When Cu(La) in La40O60 glass (mean value for the sites sampled) is calculated with HSE06 (remark: this method missed its lab check; a learned potential made the glass; only 1 of 4 sites gave a value), the vertical level above valence band (charge -1 to 0) is -0.11 eV and the vertical level below conduction band (charge -1 to 0) is 5.03 eV.
We ran r²SCAN on BaCoS2 (No. 11) and found that its Curie Weiss temperature is -614 K.
When Sr4NiRuO8 (No. 65) is calculated with r²SCAN, the Curie temperature is 71 K, the mean field temperature is 170 K, the Curie Weiss temperature is 73 K and the magnon bandwidth is 165 meV.
We ran r²SCAN on CdThMo3O12 (No. 176) (T = 300 K) and found that its lattice thermal conductivity is 1.6 W/(m K), its isotopically pure lattice thermal conductivity is 1.6 W/(m K), its lattice thermal conductivity in 100 nm grains is 1.4 W/(m K), its lattice thermal diffusivity is 0.80 mm²/s and its heat capacity weighted anharmonic linewidth percent of frequency is 3.6.